Calculated properties

AgSe(1 1 0) surface in F$\bar{4}$3m, 10.3 Å slab
functional: CHGNet 0.3.0 (machine-learned potential)
surface formation energy: 0.15 J m⁻²

Sc5AlN6 in P2/m, neutral Sc vacancy (site 2 of 3), 24-atom cell
functional: PBEsol0
remark: doubtful: the moment doesn't fit the electron count, so bands are partly filled on this k-mesh
calculated widest band gap in the vicinity of the Fermi level: 0.877 eV
calculated HOMO-LUMO gap: 0.000 eV
net spin magnetic moment per cell: 1.5 μ_B
highest spin moment of any atom: 0.498 μ_B